Calculated properties

aqueous oxidation of the Si-C bond of Si(OH)₂F-CH₃ (a cluster model of a low-k organosilicate) by peracetic acid, reactants plus 3 explicit H2O, etchant conc. 1 M, multistep oxidative route by PBE0-D3(BJ)/SMD//B3LYP-D4 (remark: this method missed its lab check) → Gibbs free energy of the reactant complex relative to the separated reactants at 25 °C 13.5 kJ/mol, ΔG(INT) vs. separated reactants (adduct, 25 °C) 60.3 kJ/mol, Gibbs energy of the second transition state relative to the separated reactants (C-O forms, Si-C breaks and O-O breaks, 25 °C) 125.3 kJ/mol, ΔG(separated reactants → product complex) at 25 °C -316.0 kJ/mol
wet-etch step in which aqueous F⁻ with NH₄⁺ cleaves the Si-Si bond of SiHF₂-SiH₃ (cluster model of Si), with 3 extra water molecules treated explicitly, 1 mol L⁻¹ preassembled etchant, via an associative pathway by LC-ωPBE-D3(BJ)/SMD//B3LYP-D4 (remark: this method missed its lab check) → Gibbs free energy of the reactant complex relative to the separated reactants at 25 °C 25.6 kJ/mol, Gibbs energy of the first transition state relative to the separated reactants (Si-F forms and Si-O forms, 25 °C) 59.8 kJ/mol, ΔG of the first intermediate (adduct) vs. separated reactants at 25 °C 19.4 kJ/mol, free energy of the second transition state (Si–Si bond breaking) with respect to the isolated reactants at 25 °C 73.5 kJ/mol, G(INT2) − G(separated reactants) at 25 °C (bond broken, new group on the center) 55.5 kJ/mol, ΔG(separated reactants → product complex) at 25 °C -123.2 kJ/mol
the aqueous cleavage of the B-O bond of BF2-OSi(OH)3 (a cluster model of borosilicate glass) by two HF, 3 further explicit waters, etchant at 1 mol/L, its parts already together, associative path by LC-ωPBE-D3(BJ)/SMD//B3LYP-D4 (remark: this method missed its lab check) → Gibbs free energy of the reactant complex relative to the separated reactants at 25 °C 21.1 kJ/mol, Gibbs activation energy ΔG‡ of TS1 measured from the separate reactants (3 H transfers with formation of the B-F bond, 25 °C) 20.4 kJ/mol, ΔG of the first intermediate (adduct) vs. separated reactants at 25 °C -36.6 kJ/mol, ΔG(IM2) relative to isolated reactants (adduct, T = 25 °C) -22.0 kJ/mol, ΔG(separated reactants → product complex) at 25 °C -54.8 kJ/mol
reaction SiH(SiH₃)(OH)-SiH₃ + NH₂O⁻ (Si-Si cleavage, aqueous, Si cluster model), 3 added explicit waters, c(etchant) = 1 mol/L, along the associative path by DLPNO-CCSD(T)/CBS//B3LYP-D4 plus ωB97M-V/SMD solvation (remark: this method missed its lab check) → Gibbs free energy of the reactant complex relative to the separated reactants at 25 °C -19.2 kJ/mol, ΔG_TS1 referenced to the separate reactants (Si–O bond making and H transfer, T = 25 °C) 13.3 kJ/mol, ΔG of the first intermediate (adduct) vs. separated reactants at 25 °C -11.4 kJ/mol, free energy of the second transition state (Si–Si bond breaking) with respect to the isolated reactants at 25 °C 19.6 kJ/mol, G(INT2) − G(separated reactants) at 25 °C (bond broken, new group on the center) 1.7 kJ/mol, Gibbs free energy of TS3 (H transfer) relative to the separated reactants at 25 °C 3.1 kJ/mol
the aqueous oxidation of the Si-Si bond of SiH(SiH3)(OH)-SiH3 (a cluster model of silicon) by H2O2 with NH3, 3 further explicit waters, etchant at 1 mol/L, its parts already together, multistep oxidation by ωB97M-V/C-PCM//B3LYP-D4 (remark: this method missed its lab check) → Gibbs free energy of the reactant complex relative to the separated reactants at 25 °C 24.5 kJ/mol, ΔG_TS1 referenced to the separate reactants (Si–O bond making and H transfer, T = 25 °C) 43.3 kJ/mol, ΔG(INT) vs. separated reactants (adduct, 25 °C) 30.8 kJ/mol, ΔG(TS2) vs. separated reactants (Si–O formation, Si–Si and O–O scission, H transfer, 25 °C) 50.7 kJ/mol, ΔG(separated reactants → product complex) at 25 °C -506.3 kJ/mol
reaction Si(OH)₃-SiH₂SiH₃ + HF₂⁻ (Si-Si cleavage, aqueous, Si cluster model), 3 added explicit waters, c(etchant) = 1 mol/L, along the associative path by PBE0-D3(BJ)/SMD//B3LYP-D4 (remark: this method missed its lab check) → Gibbs free energy of the reactant complex relative to the separated reactants at 25 °C 6.0 kJ/mol, free energy of the Si–F bond-forming transition state TS1 relative to the isolated reactants at 25 °C 55.4 kJ/mol, ΔG(INT) vs. separated reactants (adduct, 25 °C) 29.3 kJ/mol, ΔG‡ measured from the separated reactants at 25 °C (TS2: Si–Si scission and H transfer) 50.4 kJ/mol, ΔG(separated reactants → product complex) at 25 °C -89.3 kJ/mol
Ge–Ge bond cleavage in GeH(GeH₃)(OH)-GeH₃ (Ge cluster model) by H2O, assisted by NH₃, in aqueous solution, 3 added explicit waters, c(etchant) = 1 mol/L, along the associative path by ωB97M-V/SMD//B3LYP-D4 (remark: this method missed its lab check) → Gibbs free energy of the reactant complex relative to the separated reactants at 25 °C 19.7 kJ/mol, ΔG of the first intermediate (adduct) vs. separated reactants at 25 °C 59.4 kJ/mol, free energy of the second transition state (Ge–Ge bond breaking) with respect to the isolated reactants at 25 °C 104.4 kJ/mol, G(INT2) − G(separated reactants) at 25 °C (bond broken, new group on the center) 84.7 kJ/mol, Gibbs free energy of TS3 (H transfer) relative to the separated reactants at 25 °C 116.0 kJ/mol, ΔG(separated reactants → product complex) at 25 °C 13.8 kJ/mol
the aqueous cleavage of the Sn-O bond of Sn(CH3)2(OH)-OSn(OH)2CH3 (a cluster model of a tin-oxo resist) by water, 3 further explicit waters, in pure water, hydrolysis by PBE0-D3(BJ)/SMD//B3LYP-D4 (remark: this method missed its lab check; includes the metal's uptake of water; the metal may hold too few waters; forms with a further bridge, which can be much lower, were left out) → Gibbs free energy of the reactant complex relative to the separated reactants at 25 °C 2.7 kJ/mol, ΔG(separated reactants → product complex) at 25 °C 5.2 kJ/mol
the aqueous cleavage of the Ge-H bond of GeH(SiH3)2-H (a cluster model of SiGe) by water (helped by H3PO4), 3 further explicit waters, etchant at 1 mol/L, direct path with no adduct by PBE0-D3(BJ)/SMD//B3LYP-D4 (remark: this method missed its lab check) → Gibbs free energy of the reactant complex relative to the separated reactants at 25 °C 31.3 kJ/mol, free energy barrier measured from the isolated reactants at 25 °C for forming Ge–O and breaking Ge–H with H transfer 146.4 kJ/mol, ΔG(separated reactants → product complex) at 25 °C 38.8 kJ/mol
aqueous cleavage of the Si-C bond of the corner unit Si(OH)-CH₂ of the Si₄(CH₂)₆ cage, H-terminated at its other corners (cluster model of SiC), by OH⁻, 3 added explicit waters, c(etchant) = 1 mol/L, along the associative path by ωB97M-V/SMD//B3LYP-D4 (remark: this method missed its lab check) → Gibbs free energy of the reactant complex relative to the separated reactants at 25 °C 1.6 kJ/mol, free energy of the Si–O bond-forming transition state TS1 relative to the isolated reactants at 25 °C 88.7 kJ/mol, ΔG(INT) vs. separated reactants (adduct, 25 °C) 79.8 kJ/mol, relative free energy of TS2 at 25 °C (Si-C cleavage and H transfer, separated reactants taken as zero) 125.5 kJ/mol, ΔG(separated reactants → product complex) at 25 °C -70.4 kJ/mol
Al-O bond breaking by HBr(aq) in Al₂O₃ modeled as an Al(OH)₂(H₂O)-OAl(OH)₂(H₂O) cluster, 3 extra explicit H2O, [preassociated etchant] = 1 M, direct route, no adduct by ωB97M-V/C-PCM//B3LYP-D4 (remark: this method missed its lab check; includes the metal's uptake of water; the metal may hold too few waters; forms with a further bridge, which can be much lower, were left out) → Gibbs free energy of the reactant complex relative to the separated reactants at 25 °C -67.6 kJ/mol, ΔG(separated reactants → product complex) at 25 °C -36.4 kJ/mol
H₃O⁺-mediated Mo–O bond hydrolysis in MoO₂(OH)–OMoO₂OH (MoO₃ cluster model) in aqueous solution, 1 extra explicit H2O, etchant concentration 1 mol/L, hydrolytic mechanism by ωB97M-V/C-PCM//B3LYP-D4 (remark: this method missed its lab check; includes the metal's uptake of water; the metal may hold too few waters; with so few waters the separated reactants lie too high, so the etchant seems too reactive; forms with a further bridge, which can be much lower, were left out) → Gibbs free energy of the reactant complex relative to the separated reactants at 25 °C 9.7 kJ/mol, ΔG(separated reactants → product complex) at 25 °C 72.1 kJ/mol
the aqueous cleavage of the Ge-Si bond of GeH2(SiH3)-SiH3 (a cluster model of SiGe) by OH⁻, 2 further explicit waters, etchant at 1 mol/L, direct path with no adduct by ωB97M-V/C-PCM//B3LYP-D4 (remark: this method missed its lab check) → Gibbs free energy of the reactant complex relative to the separated reactants at 25 °C 36.6 kJ/mol, Gibbs free energy of the first transition state (Ge-O bond formation and Ge-Si bond cleavage) relative to the separated reactants at 25 °C 98.0 kJ/mol, free energy at 25 °C of the bond-cleaved intermediate with a new group on the centre, relative to the isolated reactants 84.6 kJ/mol, Gibbs free energy change from the isolated reactants to the second transition state (hydrogen transfer) at 25 °C 93.5 kJ/mol, ΔG(separated reactants → product complex) at 25 °C 27.6 kJ/mol
Si-O bond breaking by HF(aq) in SiO₂ modeled as a Si(OSiH₃)₂(OH)-OSiH₃ cluster, 3 added explicit waters, c(etchant) = 1 mol/L, along the associative path by ωB97M-V/SMD//B3LYP-D4 (remark: this method missed its lab check) → Gibbs free energy of the reactant complex relative to the separated reactants at 25 °C 22.9 kJ/mol
breaking of the Si-N bond of the SiN_x model cluster Si(OH)₂F-NHSiH₃ by the HF/H₃O⁺ pair in water, with 3 extra water molecules treated explicitly, 1 mol L⁻¹ preassembled etchant, via an associative pathway by LC-ωPBE-D3(BJ)/SMD//B3LYP-D4 (remark: this method missed its lab check) → Gibbs free energy of the reactant complex relative to the separated reactants at 25 °C 28.4 kJ/mol
cleavage of the Si–Si bond in the Si cluster model Si(OH)₃-SiF₃ by aqueous F⁻, 3 added explicit waters, c(etchant) = 1 mol/L, along the associative path by PBE0-D3(BJ)/SMD//B3LYP-D4 (remark: this method missed its lab check) → Gibbs free energy of the reactant complex relative to the separated reactants at 25 °C -1.1 kJ/mol, free energy of the Si–F bond-forming transition state TS1 relative to the isolated reactants at 25 °C 28.3 kJ/mol, ΔG of the first intermediate (adduct) vs. separated reactants at 25 °C -7.6 kJ/mol, free energy of the second transition state (Si–Si bond breaking) with respect to the isolated reactants at 25 °C 14.7 kJ/mol, G(INT2) − G(separated reactants) at 25 °C (bond broken, new group on the center) -16.1 kJ/mol, Gibbs free energy of TS3 (Si–O bond formation with H transfer) relative to the separated reactants at 25 °C -16.5 kJ/mol
aqueous acid etch step on an oxidized Mo nitride surface (cluster MoO₂(OH)-NHMoO₂OH, Mo-N bond hydrolyzed with H₃O⁺), 3 additional explicit water molecules, 1 M etchant, hydrolysis by ωB97M-V/SMD//B3LYP-D4 (remark: this method missed its lab check; includes the metal's uptake of water; the metal may hold too few waters; forms with a further bridge, which can be much lower, were left out) → Gibbs free energy of the reactant complex relative to the separated reactants at 25 °C -17.2 kJ/mol, Gibbs energy of the activated complex for molybdenum–nitrogen bond rupture minus that of the isolated reactants at 25 °C 17.4 kJ/mol, ΔG(separated reactants → product complex) at 25 °C -59.8 kJ/mol
F⁻-induced scission of the Ti–O bond of Ti(OSiH₃)₂(OH)-OSiH₃ (a model cluster for Ti silicate) in water, 3 additional explicit waters, etchant concentration 1 mol/L, via initial coordination of the entering group to the metal by PBE0-D3(BJ)/SMD//B3LYP-D4 (remark: this method missed its lab check; includes the metal's uptake of water; the metal may hold too few waters; forms with a further bridge, which can be much lower, were left out) → Gibbs free energy of the reactant complex relative to the separated reactants at 25 °C 22.5 kJ/mol, free energy of the Ti–F bond-forming transition state TS1 relative to the isolated reactants at 25 °C 27.0 kJ/mol, Gibbs free energy of the first intermediate (bond intact, new non-water ligand on the metal) relative to the separated reactants at 25 °C 1.7 kJ/mol, Gibbs free energy change from the isolated reactants to the second transition state (hydrogen transfer) at 25 °C 32.1 kJ/mol, free energy of intermediate 2, with the bond unbroken and a new non-aqua ligand on the metal centre, relative to the isolated reactants at 25 °C 23.5 kJ/mol, ΔG(separated reactants → product complex) at 25 °C 16.6 kJ/mol
the aqueous cleavage of the Si-N bond of Si(SiH3)3-NHSiH3 (a cluster model of silicon-rich nitride) by water, 3 further explicit waters, in pure water, associative path by ωB97M-V/SMD//B3LYP-D4 (remark: this method missed its lab check) → Gibbs free energy of the reactant complex relative to the separated reactants at 25 °C 22.3 kJ/mol, ΔG(INT) vs. separated reactants (adduct, 25 °C) 102.3 kJ/mol, ΔG(separated reactants → product complex) at 25 °C -0.7 kJ/mol
attack of HF in water that breaks the Si-Si bond of SiF₃-Si(SiH₃)₂GeH₃ (a model cluster for SiGe), 3 added explicit waters, c(etchant) = 1 mol/L, along the associative path by PBE0-D3(BJ)/SMD//B3LYP-D4 (remark: this method missed its lab check) → Gibbs free energy of the reactant complex relative to the separated reactants at 25 °C 31.9 kJ/mol, ΔG of the first intermediate (adduct) vs. separated reactants at 25 °C 9.1 kJ/mol, ΔG‡(TS2) with respect to the separated reactants for Si–O bond formation at 25 °C 55.0 kJ/mol, ΔG(IM2) relative to isolated reactants (adduct, T = 25 °C) 40.8 kJ/mol, Gibbs energy of the third transition state relative to the separated reactants (Si-Si breaks and H transfer, 25 °C) 97.3 kJ/mol, ΔG(separated reactants → product complex) at 25 °C -60.5 kJ/mol
aqueous oxidation of the Si-Si bond of SiF-Si at a corner of a ten-atom cage cut from silicon and capped with H, as on a (111) face (a cluster model of silicon) by H2SO5, concerted oxidation pathway, 3 extra explicit waters, 1 mol L⁻¹ pre-associated etchant by PBE0-D3(BJ)/SMD//B3LYP-D4 (remark: this method missed its lab check) → Gibbs free energy of the reactant complex relative to the separated reactants at 25 °C 22.6 kJ/mol, ΔG‡ (separated-reactant reference), 2 Si-O bonds form while Si-Si and O-O break and 2 H transfer, 25 °C 101.5 kJ/mol, ΔG(separated reactants → product complex) at 25 °C -455.4 kJ/mol
oxidation of the Si–Ge bond in SiGe (modeled by the cluster SiH(GeH₃)(OH)-GeH₃) by H₂O₂ combined with HF in aqueous solution, 3 additional explicit water molecules, 1 M preassociated etchant, stepwise oxidation by r2SCAN-D4/SMD//B3LYP-D4 (remark: this method missed its lab check) → Gibbs free energy of the reactant complex relative to the separated reactants at 25 °C 10.5 kJ/mol, Gibbs activation energy ΔG‡ of TS1 measured from the separate reactants (5 H transfers with formation of the Si-O bond, 25 °C) 57.8 kJ/mol, ΔG(INT) vs. separated reactants (adduct, 25 °C) 47.5 kJ/mol, free energy of the second TS referenced to infinitely separated reactants (Ge–O forms, Si–Ge breaks, O–O breaks, 3 H transfers) at 25 °C 48.4 kJ/mol, ΔG(separated reactants → product complex) at 25 °C -442.4 kJ/mol
cleavage of Ge–O in Ge(GeH₃)₂(OH)–OGeH₃ by HF₂⁻ (aq.), native Ge oxide cluster model, 3 added explicit waters, c(etchant) = 1 mol/L, along the associative path by PBE0-D3(BJ)/SMD//B3LYP-D4 (remark: this method missed its lab check) → Gibbs free energy of the reactant complex relative to the separated reactants at 25 °C 18.8 kJ/mol, ΔG_TS1 referenced to the separate reactants (Ge–F bond making and H transfer, T = 25 °C) 47.5 kJ/mol, ΔG(INT) vs. separated reactants (adduct, 25 °C) 41.9 kJ/mol, ΔG(separated reactants → product complex) at 25 °C 27.3 kJ/mol
aqueous oxidation of the Si-P bond of Si(OH)3-PH2 (a cluster model of phosphorus-doped silicon) by H2O2, reactants plus 3 explicit H2O, etchant conc. 1 M, multistep oxidative route by LC-ωPBE-D3(BJ)/SMD//B3LYP-D4 (remark: this method missed its lab check) → Gibbs free energy of the reactant complex relative to the separated reactants at 25 °C 22.5 kJ/mol, ΔG(INT) vs. separated reactants (adduct, 25 °C) 86.6 kJ/mol, free energy of the second TS referenced to infinitely separated reactants (P–O forms, Si–P breaks, O–O breaks, 2 H transfers) at 25 °C 131.0 kJ/mol, ΔG(separated reactants → product complex) at 25 °C -414.8 kJ/mol
the aqueous cleavage of the Sc-N bond of ScF2(H2O)-NHSc(OH)2(H2O) (a cluster model of ScN) by HF2⁻, 3 further explicit waters, etchant at 1 mol/L, a path on which the metal first binds the new group by PBE0-D3(BJ)/SMD//B3LYP-D4 (remark: this method missed its lab check; includes the metal's uptake of water; the metal may hold too few waters; forms with a further bridge, which can be much lower, were left out) → Gibbs free energy of the reactant complex relative to the separated reactants at 25 °C -68.3 kJ/mol, free energy of the Sc–F bond-forming transition state TS1 relative to the isolated reactants at 25 °C -40.1 kJ/mol, Gibbs free energy of the first intermediate (bond intact, new non-water ligand on the metal) relative to the separated reactants at 25 °C -94.4 kJ/mol, ΔG‡(TS2) with respect to the separated reactants for Sc–F bond formation at 25 °C -66.5 kJ/mol, free energy of intermediate 2, with the bond unbroken and a new non-aqua ligand on the metal centre, relative to the isolated reactants at 25 °C -108.0 kJ/mol, G_rel of the 3rd TS (Sc–N bond scission with H transfer, T = 25 °C, zero at isolated reactants) -72.3 kJ/mol
oxidation of the Si–Ge bond in SiGe (modeled by the cluster Si(GeH₃)₂(OH)-GeH₃) by H₂O₂ combined with NH₃ in aqueous solution, 3 additional explicit water molecules, 1 M preassociated etchant, stepwise oxidation by PBE0-D3(BJ)/SMD//B3LYP-D4 (remark: this method missed its lab check) → Gibbs free energy of the reactant complex relative to the separated reactants at 25 °C 9.4 kJ/mol, free energy of the Si–O bond-forming transition state TS1 relative to the isolated reactants at 25 °C 71.7 kJ/mol, ΔG(INT) vs. separated reactants (adduct, 25 °C) 34.5 kJ/mol, ΔG‡ of TS2 measured from the separated reactants at 25 °C (Ge–O formation with Si–Ge and O–O scission and H transfer) 48.1 kJ/mol, ΔG(separated reactants → product complex) at 25 °C -413.6 kJ/mol
the aqueous cleavage of the Si-F bond of Si(OH)3-F by water, 4 further explicit waters, in pure water, associative path by r2SCAN-D4/SMD//B3LYP-D4 (remark: this method missed its lab check) → Gibbs free energy of the reactant complex relative to the separated reactants at 25 °C 0.7 kJ/mol, free energy of the Si–O bond-forming transition state TS1 relative to the isolated reactants at 25 °C 35.6 kJ/mol, ΔG of the first intermediate (adduct) vs. separated reactants at 25 °C 24.7 kJ/mol, ΔG(IM2) relative to isolated reactants (adduct, T = 25 °C) 35.6 kJ/mol, Gibbs free energy change from the isolated reactants to transition state 3 (silicon–fluorine bond scission) at 25 °C 60.8 kJ/mol, ΔG(separated reactants → product complex) at 25 °C 17.8 kJ/mol
Si-N cleavage by F⁻(aq) + NH₄⁺(aq) in Si(OH)F₂-NHSiH₃ (SiN cluster model), with 3 extra water molecules treated explicitly, 1 mol L⁻¹ preassembled etchant, via an associative pathway by LC-ωPBE-D3(BJ)/SMD//B3LYP-D4 (remark: this method missed its lab check) → Gibbs free energy of the reactant complex relative to the separated reactants at 25 °C 16.8 kJ/mol, free energy of the Si–F bond-forming transition state TS1 relative to the isolated reactants at 25 °C 25.7 kJ/mol, ΔG of the first intermediate (adduct) vs. separated reactants at 25 °C -10.7 kJ/mol, ΔG(TS2, 2 H transfers) vs. separated reactants at 25 °C 33.0 kJ/mol, ΔG(IM2) relative to isolated reactants (adduct, T = 25 °C) 15.2 kJ/mol, Int3 adduct free energy vs. free reactants (25 °C) 19.4 kJ/mol
aqueous cleavage of the Si-O bond of Si(CH=CH2)(CH3)2-OSiH3 (a cluster model of a silylated oxide or low-k film) by HF, 3 added explicit waters, c(etchant) = 1 mol/L, along the associative path by r2SCAN-D4/SMD//B3LYP-D4 (remark: this method missed its lab check) → Gibbs free energy of the reactant complex relative to the separated reactants at 25 °C 22.9 kJ/mol, Gibbs activation energy ΔG‡ of TS1 measured from the separate reactants (2 H transfers with formation of the Si-F bond, 25 °C) 93.6 kJ/mol, ΔG(INT) vs. separated reactants (adduct, 25 °C) 91.4 kJ/mol, ΔG(separated reactants → product complex) at 25 °C 16.2 kJ/mol
the aqueous cleavage of the Si-H bond of Si(SiH3)2(OH)-H (a cluster model of silicon) by HF with H3O⁺, 3 further explicit waters, etchant at 1 mol/L, its parts already together, associative path by r2SCAN-D4/SMD//B3LYP-D4 (remark: this method missed its lab check) → Gibbs free energy of the reactant complex relative to the separated reactants at 25 °C 25.0 kJ/mol, Gibbs activation energy ΔG‡ of TS1 measured from the separate reactants (2 H transfers with formation of the Si-F bond, 25 °C) 46.3 kJ/mol, ΔG(INT) vs. separated reactants (adduct, 25 °C) 27.3 kJ/mol, Gibbs energy ΔG of the second TS (silicon–hydrogen bond cleavage and 2 hydrogen transfers) relative to the separate reactants at 25 °C 54.2 kJ/mol, ΔG(separated reactants → product complex) at 25 °C -66.0 kJ/mol
the aqueous cleavage of the Si-O bond of Si(CH3)2(OH)-OSiH3 (a cluster model of a low-k organosilicate) by OH⁻ with N(CH3)4⁺, 3 further explicit waters, etchant at 1 mol/L, its parts already together, associative path by ωB97M-V/SMD//B3LYP-D4 (remark: this method missed its lab check) → Gibbs free energy of the reactant complex relative to the separated reactants at 25 °C -10.1 kJ/mol, free energy of the Si–O bond-forming transition state TS1 relative to the isolated reactants at 25 °C 51.9 kJ/mol, ΔG(INT) vs. separated reactants (adduct, 25 °C) 41.5 kJ/mol, ΔG_TS2 relative to the free reactants (Si-O breaking, T = 25 °C) 48.4 kJ/mol, ΔG(separated reactants → product complex) at 25 °C -10.3 kJ/mol
Si(OH)₃-CH₂F cluster (modelling a low-k film, as deposited or after a plasma) undergoing Si-C bond cleavage by OH⁻ in water, 3 added explicit waters, c(etchant) = 1 mol/L, along the associative path by ωB97M-V/SMD//B3LYP-D4 (remark: this method missed its lab check) → Gibbs free energy of the reactant complex relative to the separated reactants at 25 °C -12.7 kJ/mol, free energy of the Si–O bond-forming transition state TS1 relative to the isolated reactants at 25 °C 32.7 kJ/mol, ΔG(INT) vs. separated reactants (adduct, 25 °C) 3.3 kJ/mol, relative free energy of TS2 at 25 °C (Si-C cleavage and H transfer, separated reactants taken as zero) 86.8 kJ/mol, ΔG(separated reactants → product complex) at 25 °C -117.6 kJ/mol